DFT results

At the B3LYP-D4/C-PCM level, the second transition state in the aqueous oxidation of the Ge-Si bond of Ge(SiH3)(OH)F-SiH3 (a cluster model of SiGe) by peracetic acid (3 further explicit waters, etchant at 1 mol/L, multistep oxidation; at this point: Ge-O forms, Ge-Si breaks, O-O breaks and 2 H transfers) shows a length of the Ge–Si bond to the leaving group of 2.548 Å, an abs(ν$_{imag}$) of 161 cm-1, an internuclear distance of the nascent Ge–O bond of 2.715 Å and an angle of the bond being formed to the leaving-group bond of 41 °.